Calculated properties

Calculations on the reaction cyclo[C(C)CCHC(CC)CHCH]* → CCHC(CC)CHCHCC* on Ru(0001) precovered with 9.8 O per nm² (1.02 nm² cell) with optB88-vdW//rev-vdW-DF2 (remark: not checked against measurements; the layer rearranges into a higher form than its reference, and a lower one may exist; an adsorbed state may be short-lived) yield a ΔE_r (each adsorbed species calculated separately) of 0.39 eV.